Computed values

Q: What does HSE06 give for TiVO3 (titanium vanadium oxide) [R3c] (remark: not the ground state)?
A: The calculated bandgap is 1.18 eV.

Q: What does HSE06 give for the Sr-Ag-Au-Bi compound Sr4Ag3AuBi4 [Cm] (remark: doubtful: it includes the strain energy of another functional's geometry)?
A: The ΔE_mix vs. P63mc SrAuBi and P63mc SrAgBi is 2.162 meV per atom.

Q: What does PBEsol give for Sr2CoO3 (strontium cobalt oxide) [Immm]?
A: The electronic density of states near the Fermi level (within about 0.2 eV) is 0.664 states/eV per atom, the spin polarization near the Fermi level is -79.21 %, the Voigt–Reuss–Hill shear modulus is 62.15 GPa, the polycrystalline Young's modulus (Hill) is 156.6 GPa, the maximum spin magnetic moment on a single atom is 1.219 μB and the isotropic Poisson ratio (VRH) is 0.260.

Task: estimate the r2SCAN result for Cu3C (copper carbide) [P6322] (remark: doubtful).
Answer: lowest optical phonon frequency at Γ (imaginary shown as negative) 76.95 cm^-1

Q: What does r2SCAN give for the Sc-Mo compound ScMo5 [Cmmm]?
A: The calculated bandgap is 0.00 eV.

Task: estimate the PBEsol on HSE06 bands with spin–orbit coupling result for MgCdSe2 (magnesium cadmium selenide) [R3m].
Answer: mobility of holes parallel to the basal plane at T = 300 K 50.60 cm²/Vs, μ_h along c at 300 K 10.64 cm²/Vs, μ_p (∥ stress, 300 K) 10.64 cm²/Vs and average hole mobility perpendicular to the stress at 300 K 50.60 cm²/Vs

Q: What does r2SCAN give for Tl2VF6 (thallium vanadium fluoride) [Fm-3m] (+0.8% axial strain in the [111] direction)?
A: The spin polarization near the Fermi level is 100 % and the uniaxial normal stress (compression negative) is 0.092 GPa.

Task: estimate the HSE06 result for TaInF6 (tantalum indium fluoride) [Fm-3m].
Answer: E_f -3.05 eV per atom

Q: What does HSE06 give for KAuCdS2 (potassium gold cadmium sulfide) [P2/c]?
A: The calculated direct band gap is 3.418 eV.

Task: estimate the HSE06 result for K4Na2AsBi [P-6m2].
Answer: lowest optical phonon frequency at Γ (imaginary shown as negative) 42.29 cm^-1

Q: What does HSE06 give for the Re-Al compound Re2Al [I4/mmm]?
A: The electronic density of states near the Fermi level (within about 0.2 eV) is 0.373 states/eV per atom.

Task: estimate the WC result for BaSr4O5 (barium strontium oxide) [C2/m].
Answer: calculated bandgap 2.88 eV